Calculated properties

SnPb3Te4 (Pm-3m) by rVV10+SOC → enthalpy of formation -0.31 eV/atom
cubic Li₃PS₄ (lithium thiophosphate) (No. 215) by r²SCAN → enthalpy of formation -1.04 eV/atom
rhombohedral Sc₂SeP (No. 166) by HSE (remark: doubtful: it includes the strain energy of another functional's geometry) → enthalpy of formation -1.83 eV/atom
tetragonal BaRhIrSi₂ (No. 119) by r²SCAN → enthalpy of formation -0.93 eV/atom
tetragonal CaIr₂BP (No. 107) by MS-B86bl → enthalpy of formation -0.64 eV/atom
cubic Ru₇Al (No. 225) by PET-OMat-S (machine-learned potential) → enthalpy of formation 0.04 eV/atom
tetragonal Ba₃ZnN₂O (No. 123) by TM → enthalpy of formation -1.10 eV/atom
cubic TaAlCu₄ (No. 216) by HSE → enthalpy of formation 0.13 eV/atom
monoclinic Zn₃Ag₅Al₄ (No. 8) by r²SCAN → enthalpy of formation -0.03 eV/atom
monoclinic Fe₄AlGaB₄ (No. 12) by GGA-PBEsol (remark: doubtful: it relaxed to a cell whose proportions differ from the given one's by over 8%) → enthalpy of formation -0.39 eV/atom
rhombohedral BePb₄S₅ (No. 166) by MS1 (remark: doubtful: it includes the strain energy of another functional's geometry) → enthalpy of formation -0.36 eV/atom
MnCo2AgN (P4/mmm) by PET-OMat-S (machine-learned potential) → enthalpy of formation -0.04 eV/atom
YScIn2N4 (P2/m) by GGA-PBEsol → enthalpy of formation -0.89 eV/atom
tetragonal Hg₄SeTe₃ (No. 121) by DFT-LDA → enthalpy of formation -0.15 eV/atom
orthorhombic MoIr₂ (No. 63) by HSE (remark: doubtful: it includes the strain energy of another functional's geometry) → enthalpy of formation -0.34 eV/atom
monoclinic YNbO₄ (yttrium niobate) (No. 13) by DFT-LDA (remark: doubtful: it includes the strain energy of another functional's geometry) → enthalpy of formation -3.60 eV/atom
orthorhombic GeAl₂O₄ (No. 40) by r²SCAN → enthalpy of formation -2.62 eV/atom
orthorhombic OsCu₅ (No. 65) by r2SCAN+rVV10 → enthalpy of formation 0.29 eV/atom
InSbS2 (P4/mmm) by PBEsol+D3(BJ) → enthalpy of formation -0.35 eV/atom
KCP (Cc) by LAK → enthalpy of formation 0.38 eV/atom
NbWMo2Si8 (Pmmm) by GGA-PBEsol → enthalpy of formation -0.56 eV/atom
rhombohedral InGa₃N₂As₂ (No. 160) by r²SCAN → enthalpy of formation -0.01 eV/atom
monoclinic AgGaTe₂O₈ (No. 12) by MACE-MPA-0 (machine-learned potential) → enthalpy of formation -1.03 eV/atom
tetragonal V₂Al (No. 139) by PET-MAD-S 1.6 (machine-learned potential) → enthalpy of formation -0.20 eV/atom